Task: estimate the r2SCAN+rVV10 result for AsBi3S3Te3 (space group Pm, no. 6).
Answer: average of the 6 shortest interatomic distances from the As site 2.773 Å

Q: What does HSE give for Sr4SbAsBr2 (space group P21/m)?
A: The average of the 6 shortest interatomic distances from the As site is 3.084 Å.